DFT results

Task: estimate the r2SCAN+rVV10 result for Ti2Te3 in C2/m, monoclinic.
Answer: bulk elastic modulus 52 GPa

Task: estimate the r2SCAN+rVV10 result for PbIn2Se4 in Pnma, orthorhombic.
Answer: net magnetic moment μ 0.00 μB/atom

Q: What does HSE06 hybrid DFT give for Ba4Sb2O9 in P21/c?
A: The calculated band gap Eg is 3.70 eV.

Task: estimate the r2SCAN+rVV10 result for VMo3Se8 in P-6m2, hexagonal.
Answer: ρ_calc 6.50 g cm⁻³, E_hull (compound itself excluded from the hull) 3 meV atom⁻¹, cohesive energy 4.49 eV/atom and Fermi-level density of states 0.05 per eV per atom

Task: estimate the r2SCAN meta-GGA result for Mn5NiSi6 in P21.
Answer: ρ_calc 5.99 g cm⁻³, E_hull (compound itself excluded from the hull) 22 meV atom⁻¹, cohesive energy 4.40 eV/atom and Fermi-level density of states 0.30 per eV per atom

Task: estimate the r2SCAN meta-GGA result for Tl4TiO4 in P21/m.
Answer: ρ_calc 7.93 g cm⁻³, E_hull (compound itself excluded from the hull) 11 meV atom⁻¹ and cohesive energy 4.30 eV/atom

Task: estimate the r2SCAN meta-GGA result for ZnAl2Si2 in Pmma, orthorhombic.
Answer: net magnetic moment μ 0.00 μB/atom

Task: estimate the r2SCAN meta-GGA result for La4CoC3 in Pm-3m, cubic.
Answer: site magnetic moment (max.) 0.72 μ_B, spontaneous magnetization 0.21 T, magnitude of the spin polarisation P at the Fermi energy 95 % and ferromagnetic stabilization energy relative to the lowest competing magnetic order 13 meV per magnetic atom

Task: estimate the DFT (PBEsol) result for the Nb4V3Mn11 (0001) surface in P-3m1, trigonal.
Answer: work function 3.44 eV

Q: What does r2SCAN meta-GGA give for ZnCo3S4 in Pmn21, orthorhombic?
A: The calculated band gap Eg is 0.96 eV.

Q: What does r2SCAN+rVV10 give for WOSe in P312?
A: The enthalpy of formation is -1.35 eV/atom.

Task: estimate the r2SCAN meta-GGA result for NaCaGd2Y3O5Br2Cl4 in Cm, monoclinic.
Answer: shear modulus 12 GPa and tensile modulus 32 GPa

Q: What does r2SCAN meta-GGA give for Si3As4 in P-43m, cubic?
A: The net magnetic moment μ is 0.00 μB/atom.

Task: estimate the r2SCAN meta-GGA result for CaScAlSiO6 in P21/c, monoclinic.
Answer: ρ_calc 3.35 g cm⁻³, E_hull (compound itself excluded from the hull) 11 meV atom⁻¹ and cohesive energy 6.59 eV/atom

Q: What does r2SCAN meta-GGA give for MgNH in P4/nmm (no spin)?
A: The calculated band gap Eg is 2.44 eV.

Q: What does r2SCAN meta-GGA give for the (01-12) surface of K5BaNb6O18 in P-3m1?
A: The γ_surf is 1.00 J/m2.

Task: estimate the r2SCAN meta-GGA result for Ag2PtZrO5 in Pnma, orthorhombic.
Answer: calculated minimum direct band gap 0.58 eV

Q: What does r2SCAN+rVV10 give for Ag3GaSnO5 in P2/c, monoclinic?
A: The enthalpy of formation is -1.19 eV/atom.

Task: estimate the r2SCAN meta-GGA result for Co4Mn4Si7PN16 in P-4.
Answer: V/N 10.2 Å³ per atom

Task: estimate the r2SCAN meta-GGA result for Co3Si in Cmcm, orthorhombic.
Answer: enthalpy of formation -0.23 eV/atom

Task: estimate the r2SCAN+rVV10 result for AuZn2In in Pmmn.
Answer: shear modulus 25 GPa and tensile modulus 69 GPa

Task: estimate the r2SCAN+U result for Cu3Mo2O9 in P-1 (remark: not an altermagnet).
Answer: transport spin polarization for the optimal current direction 0.00 %, maximum altermagnetic splitting ΔE_max 0.00 eV and mean altermagnetic band splitting 0.000 eV

Task: estimate the r2SCAN+rVV10 result for CuAu-ordered In0.5Ga0.5Sb.
Answer: V/N 31.6 Å³ per atom

Task: estimate the r2SCAN meta-GGA result for CsRbRuO4 in Pnma (remark: the magnetic order is undecided).
Answer: site magnetic moment (max.) 0.80 μ_B, spontaneous magnetization 0.16 T and ferromagnetic stabilization energy relative to the lowest competing magnetic order -3.3 meV per magnetic atom

Task: estimate the r2SCAN+U result for Cd5Fe18O32 in R3m, rhombohedral.
Answer: net magnetic moment μ 1.09 μB/atom

Task: estimate the r2SCAN meta-GGA result for SrPbHf2O6 in Pmn21.
Answer: V/N 13.8 Å³ per atom

Task: estimate the r2SCAN+rVV10 result for CoGaNbS4 in P-4m2, tetragonal.
Answer: enthalpy of formation -0.84 eV/atom

Task: estimate the r2SCAN meta-GGA result for Co3Ru in P-6m2, hexagonal.
Answer: enthalpy of formation 0.15 eV/atom

Task: estimate the r2SCAN+rVV10 result for MgSnO in P4/mmm, tetragonal.
Answer: net magnetic moment μ 0.00 μB/atom

Q: What does a learned potential, on a structure that the potential relaxed and DFT didn't give for TaIrCu in Pnma, orthorhombic?
A: The equilibrium volume V0 from ML force field relaxation only (no DFT relaxation) is 14.70 Å³ per atom, the ΔEf with both energy and relaxation from an ML potential instead of DFT is -0.324 eV/atom and the ΔE_MLIP vs. competing phases (MLIP-relaxed, not DFT-relaxed) is 88 meV atom⁻¹.

Task: estimate the r2SCAN+rVV10 result for CuFeSe2 in P1.
Answer: enthalpy of formation -0.32 eV/atom

Q: What does r2SCAN+rVV10 give for Ge2SiS6 in I-42d, tetragonal?
A: The calculated band gap Eg is 2.93 eV.